First-principles data

tantalum aluminum carbide (Ta2AlC) (P63/mmc), Hf atom occupying a Ta lattice site by PBEsol on r²SCAN geometries (remark: not checked against measurements) -> solution energy (against bulk Hf and bulk Ta) -0.43 eV
Au atom inserted into amorphous Si2N2O, charge 0, mean over cells' lowest sites by DD-PBE0 on r²SCAN geometries (remark: not checked against measurements; a learned potential made the glass; charge or spin leaves the guest in some cells) -> solution energy (against a free Au atom) -0.18 eV